Calculated properties

crystal & theory & remark & bulk-like Al 2p3/2 binding energy at about 6 Å depth (vacuum-level reference, calibrated using one measured line) [eV] \\
\hline
(0001) face of alpha-phase Al$_2$O$_3$, hydroxylated to 5.1 terminally bound and 5.1 bridge-bonded OH per nm² & r2SCAN ΔSCF on r2SCAN+rVV10 geometries & its calibration, in a metal, may not carry over & 79.81 \\